formula & symmetry & system & measured & theory & remark & result \\
\hline
In4GaSb5 & Imm2 & - & - & PBEsol & - & Debye temperature from elastic constants 203.0 K \\
rhombohedral Ra2LaSbO6 & R-3, No. 148 & +0.75% uniaxial deformation along [11-20] & - & PBEsol & - & mean transverse strain ε_trans -0.241 % \\
tetragonal Mg2SiGeP4 & I-4, No. 82 & - & - & PET-OMat-S (machine-learned potential) & without LO-TO splitting & highest Γ-point phonon frequency 450 cm^-1 \\
hexagonal LaAlSn & P-6m2, No. 187 & - & - & HISS & - & near-Fermi-level density of states (DOS, window half-width ≈ 0.2 eV) 0.136 states/eV per atom \\
AgTaCl6 & R-3 & +1.5% biaxial strain in the (0001) plane, other dimensions held & - & BEEF-vdW & - & lowest ω_opt(Γ) (< 0 if imaginary) 24.93 cm^-1 \\
GdIr2Ga2 & I4/mmm & - & - & MS-B86bl & - & magnetic moment per atom 1.44 μ_B/atom \\
Ga4PSb3 & Cm & -2.4% biaxial strain in the (001) plane, other dimensions held & - & HSE06 & - & elastic strain energy 14.40 meV per atom; average in-plane stress (tensile positive) -3.809 GPa \\
SnPtS2Se2 & P3m1 & - & - & HSE06+D3(BJ) & - & theoretical band-gap energy 1.00 eV \\
monoclinic Rb2SrCd2O4 & C2/m, No. 12 & - & - & r2SCAN & - & heat of formation -1.65 eV/atom \\
Mo2VRh & P4/mmm & - & - & r2SCAN & - & near-Fermi-level density of states (DOS, window half-width ≈ 0.2 eV) 1.020 states/eV per atom; Fermi velocity averaged over the Fermi surface 3.096 10⁵ m/s; direction-averaged Drude plasma frequency 5.181 eV; in-plane Drude plasma frequency 5.235 eV; free-carrier plasma energy in the c direction 5.071 eV; ρ_0λ averaged over transport directions 7.901 10⁻¹⁶ Ω m² \\
Sc4CNO2 & I4/mmm & - & - & r2SCAN & - & near-Fermi-level density of states (DOS, window half-width ≈ 0.2 eV) 0.182 states/eV per atom \\
Ti3Ta2NbC6 & P-3m1 & - & - & r2SCAN & - & electrical resistivity at 300 K 18.6 μΩ·cm \\
wurtzite-derived Mg2PN3 & - & +1% uniaxial deformation along [001] & - & r2SCAN+D3(BJ) & - & static ε_r 9.0 \\
trigonal BaSrCa2O2Te2 & P3m1, No. 156 & - & - & B3PW91 & - & theoretical smallest direct gap 3.152 eV \\
cubic strontium hexafluorozirconate (SrZrF6) & Fm-3m, No. 225 & - & - & mBEEF & - & effective mass of electrons 0.70 mₑ \\
trigonal Cd2Al2Se5 & P-3m1, No. 164 & - & - & rVV10 & without LO-TO splitting & highest Γ-point phonon frequency 434 cm^-1 \\
Sr2RuAlO6 & Fm-3m & - & - & PBEsol+DMFT & not the ground state & largest lasting magnetic moment of any d shell in the paramagnetic regime 2.296 μ_B; largest equal-time local magnetic moment of any d shell 2.622 μ_B \\
cubic CrMn2Ga & Fm-3m, No. 225 & under biaxial strain of +1.2% in the (001) plane & - & PBEsol & doubtful; without LO-TO splitting & highest Γ-point phonon frequency 278 cm^-1 \\
CaCuGe & P-6m2 & - & - & LDA & - & heat of formation -0.51 eV/atom \\
rhombohedral Ga3B2NSb4 & R3m, No. 160 & - & - & r2SCAN & - & heat of formation 0.26 eV/atom \\
rhombohedral barium fluorosilicate (BaSiF6) & R-3m, No. 166 & - & formation enthalpy = -2894 kJ/mol (298 K) & PET-MAD-S 1.6 (machine-learned potential) & - & heat of formation -3.86 eV/atom \\
cubic FrCsBaSrF6 & F-43m, No. 216 & - & - & r2SCAN & doubtful & directionally averaged hole effective mass (harmonic mean) 1.503 mₑ \\
rhombohedral MgZn4SSe4 & R3m, No. 160 & - & - & PET-OMAD-S (machine-learned potential) & without LO-TO splitting & highest Γ-point phonon frequency 337 cm^-1 \\
LuSc3S4F4 & I4mm & +1.5% biaxial strain in the (110) plane & - & HSE06 & - & theoretical smallest direct gap 1.636 eV; elastic strain energy 3.339 meV per atom; average in-plane stress (tensile positive) 2.393 GPa \\